{"formula": "C7H6S4", "sg": "P21/c", "xc": "r2SCAN+rVV10", "mean Bader charge (C) [e]": -0.20, "mean Bader charge (H) [e]": 0.04, "mean Bader charge (S) [e]": 0.30}
{"formula": "Sr-Ca-Bi compound Sr2CaBi2", "sg": "P-3m1, No. 164", "xc": "r2SCAN+rVV10", "field gradient Vzz (Sr) [×10²¹ V/m²]": -0.129, "field gradient's asymmetry (Sr)": 0.00, "quadrupole coupling size (Sr) [MHz]": 0.954, "highest NQR line (Sr) [MHz]": 0.159, "field gradient Vzz (Ca) [×10²¹ V/m²]": 1.23, "field gradient's asymmetry (Ca)": 0.00}
{"formula": "ZnCrF6", "sg": "R-3", "xc": "r2SCAN+U", "net moment [μB per atom]": 0.25}
{"formula": "Ca7RhN6", "sg": "Ibam", "xc": "HSE06", "calculated band gap [eV]": 1.29}